First-principles data

When an S atom (bonded to H and C, and to Hf of the surface) of intact adsorbed EtSH on fluorinated (-111) face of monoclinic-phase HfO2 carrying 18.3 fluorine atoms per square nanometer (surface concentration Γ = 0.76 nm⁻²) is calculated with r²SCAN+rVV10 (remark: the surface is metastable, as it has a lower form; a bond of the surface opens), the length of the S–H bond is 1.34 Å, the length of the S–C bond is 1.83 Å, the bond length between adsorbate S and surface Hf is 2.91 Å and the z coordinate relative to the highest non-hydrogen atom of the slab without adsorbate is 0.7 Å.